{"formula": "GaInO4Zn", "sg": "P2/m, no. 10", "case": "gallium self-interstitial, with its cations ordered, net spin 0 μB at charge +3 and 1 μB at charge +2, in a metastable form at charge +3", "xc": "HSE", "remark": "the same atoms are lower as another defect; one charge is never the lowest (negative U); such barriers missed their lab check, and real ones can be far lower", "classical hole-capture energy barrier from the crossing of the configuration-coordinate curves, initial charge +2 [eV]": 0.60}
{"formula": "beta-Si3N4", "sg": "P63/m", "case": "interstitial N, net spin 1 μB at charge 0 and 0 μB at charge -1, in a metastable form at charge 0", "xc": "r²SCAN", "remark": "such barriers missed their lab check, and real ones can be far lower", "classical thermal barrier for electron capture from the 1D configuration-coordinate model, starting charge state 0 [eV]": 1.21}
{"formula": "monoclinic HfO2", "sg": "P21/c", "case": "interstitial Cu, net spin 1 μB at charge +2 and 0 μB at charge +1", "xc": "HSE", "remark": "one vibration describes it poorly; the host also self-traps holes; such barriers missed their lab check, and real ones can be far lower", "classical hole-capture energy barrier from the crossing of the configuration-coordinate curves, initial charge +1 [eV]": 0.17, "activation barrier for capture of a hole at charge +1, Marcus model [eV]": 0.08}
{"formula": "α-quartz O2Si", "sg": "P3_221, no. 154", "case": "carbon substitutional on silicon, net spin 1 μB at charge -1 and 0 μB at charge -2", "xc": "DD-r2SCAN", "remark": "it has rearranged away from the named sites; one charge is never the lowest (negative U); the same atoms are lower as another defect; such barriers missed their lab check, and real ones can be far lower", "classical thermal barrier for electron capture from the 1D configuration-coordinate model, starting charge state -1 [eV]": 0.10, "Marcus barrier height for electron trapping at the defect with charge -1 [eV]": 0.09}
{"formula": "monoclinic Ga2O3", "case": "carbon interstitial, net spin 1 μB at charge -1 and 0 μB at charge -2", "xc": "HSE", "remark": "the host also self-traps holes; from an extrapolated curve; such barriers missed their lab check, and real ones can be far lower", "classical hole-capture energy barrier from the crossing of the configuration-coordinate curves, initial charge -2 [eV]": 1.91}
{"formula": "diamond cubic Si", "sg": "Fd-3m, no. 227", "case": "substitutional magnesium, net spin 3 μB at charge +1 and 2 μB at charge 0", "xc": "DD-r2SCAN", "remark": "the spin is unsure; from an extrapolated curve; such barriers missed their lab check, and real ones can be far lower", "classical thermal barrier for electron capture from the 1D configuration-coordinate model, starting charge state +1 [eV]": 1.18, "classical hole-capture energy barrier from the crossing of the configuration-coordinate curves, initial charge 0 [eV]": 0.01}
{"formula": "4H-SiC", "sg": "P63mc", "case": "interstitial O, net spin 1 μB at charge -1 and 0 μB at charge -2, in a metastable form at charge -1", "xc": "HISS", "remark": "one charge is never the lowest (negative U); such barriers missed their lab check, and real ones can be far lower", "classical thermal barrier for electron capture from the 1D configuration-coordinate model, starting charge state -1 [eV]": 0.04}
{"formula": "m-O2Zr", "case": "silicon substitutional on zirconium, net spin 1 μB at charge +1 and 0 μB at charge 0, in a metastable form at charge +1", "xc": "DD-r2SCAN", "remark": "the host also self-traps holes; from an extrapolated curve; such barriers missed their lab check, and real ones can be far lower", "classical hole-capture energy barrier from the crossing of the configuration-coordinate curves, initial charge 0 [eV]": 0.01, "activation barrier for capture of a hole at charge 0, Marcus model [eV]": 0.02}
{"formula": "zinc-blende GeSi", "case": "manganese interstitial, an ordered alloy, net spin 5 μB at charge +2 and 4 μB at charge +1", "xc": "HISS", "remark": "the carrier changes its orbital on the way; from an extrapolated curve; such barriers missed their lab check, and real ones can be far lower", "classical thermal barrier for electron capture from the 1D configuration-coordinate model, starting charge state +2 [eV]": 0.99}
{"formula": "alpha-Al2O3", "sg": "R-3c, no. 167", "case": "rhodium interstitial, net spin 0 μB at charge +3 and 1 μB at charge +2, in a metastable form at charge +2", "xc": "HSE", "remark": "from an extrapolated curve; such barriers missed their lab check, and real ones can be far lower", "classical thermal barrier for electron capture from the 1D configuration-coordinate model, starting charge state +3 [eV]": 1.30}
{"formula": "2H-AlN", "case": "silicon substitutional on nitrogen, net spin 1 μB at charge 0 and 0 μB at charge -1", "xc": "HSE", "remark": "such barriers missed their lab check, and real ones can be far lower", "classical thermal barrier for electron capture from the 1D configuration-coordinate model, starting charge state 0 [eV]": 1.40, "Marcus barrier height for electron trapping at the defect with charge 0 [eV]": 1.40, "activation barrier for capture of a hole at charge -1, Marcus model [eV]": 1.81}